Simulation summary

r2SCAN run on Mg3Zr2 (space group R-3m), +1% biaxial strain in the (0001) plane finished: density of states within about 0.2 eV of the Fermi energy = 0.613 states/eV per atom, elastic strain energy = 1.722 meV atom⁻¹, average in-plane stress (tensile positive) = 1.288 GPa
PBEsol run on rhombohedral InBNAs (space group R3m), +4.5% shear strain between [1-100] and [0001] finished: density of states within about 0.2 eV of the Fermi energy = 0.043 states/eV per atom, elastic strain energy = 4.009 meV atom⁻¹, shear stress = 1.905 GPa